Compound & Space group & Method & Bulk modulus [GPa] \\
\hline
tetragonal CuLa$_{3}$N$_{3}$ & P4/mmm, No. 123 & r²SCAN+rVV10 & 125 \\
tetragonal Ga$_{5}$CuSe$_{8}$ & P$\bar{4}$2m, No. 111 & r2SCAN & 46 \\
cubic Zn$_{23}$Lu$_{6}$ & Fm$\bar{3}$m, No. 225 & r2SCAN & 91 \\
orthorhombic Cr$_{2}$B$_{3}$ & Cmcm, No. 63 & LDA & 332 \\
cubic SnZn$_{3}$Rh$_{4}$ & Im$\bar{3}$m, No. 229 & r2SCAN & 195 \\
orthorhombic Ga$_{5}$Ir$_{2}$Sc$_{5}$ & Immm, No. 71 & r2SCAN & 111 \\
monoclinic SnMgNa$_{2}$S$_{4}$ & P2/m, No. 10 & r²SCAN+rVV10 & 54 \\
TbOsB2 & Pnma & r2SCAN & 216 \\